## Na$_3$SeO$_4$F (P$\bar{4}$3m)
SevenNet-0 (machine-learned potential) results
formation energy from the elements: -1.7 eV atom⁻¹

## Sc$_2$Sn (P6$_3$/mmc)
optB88-vdW results
formation energy from the elements: -0.6 eV atom⁻¹

## CaCd$_3$Ru$_2$Zn$_6$ (R3m)
vdW-DF-cx results
remark: doubtful: it includes the strain energy of another functional's geometry
formation energy from the elements: -0.1 eV atom⁻¹

## LuNiCuZn (R3m)
r2SCAN+rVV10 results
formation energy from the elements: -0.3 eV atom⁻¹

## Ta$_3$Mo$_5$ (C2)
hybrid DFT (HSE06) results
formation energy from the elements: -0.2 eV atom⁻¹

## ordered Mg$_{0.5}$Hg$_{0.25}$Zn$_{0.25}$S (I$\bar{4}$2m)
DFT (PBEsol) results
formation energy from the elements: -1.0 eV atom⁻¹

## ditantalum boride (R3m)
MACE-MPA-0 (machine-learned potential) results
remark: doubtful: it relaxed to a cell whose proportions differ from the given one's by over 8%
formation energy from the elements: -0.3 eV atom⁻¹

## MgMoAu$_2$ (P4/mmm)
hybrid DFT (HSE06) results
remark: doubtful: it includes the strain energy of another functional's geometry
formation energy from the elements: 0.0 eV atom⁻¹